{"formula": "Zr(NMe2)4 adsorbed on bare Ir(111)", "case": "not dissociated, surface concentration 0.98E14 cm-2", "xc": "vdW-DF2", "shortest bond length between an Zr atom of the adsorbate and an Ir atom of the surface [Å]": 3.00}